Computed values

According to r²SCAN ΔSCF on r²SCAN+rVV10 geometries, a surface Ru atom (bonded to H and 9 Ru; 1.2 Å below the adsorbate-free surface's top heavy atom) beside intact adsorbed HexSH on Ru(0001) with a quarter monolayer of atomic oxygen adsorbed at hcp hollows in a (2×2) arrangement (0.99 nm⁻² coverage) (remark: its lab check passed, but had no case like this) has a Ru 3d5/2 binding energy (referenced to the Fermi level, calibrated to one measured line) of 279.55 eV, a ruthenium 3d5/2 core-electron binding energy shift (ΔCEBE) from the same level in the substrate of -0.44 eV, an initial-state component of the Ru 3d5/2 binding energy shift with respect to the substrate line of -0.41 eV and a final-state component of the Ru 3d5/2 CLS (referenced to the substrate line) of -0.03 eV.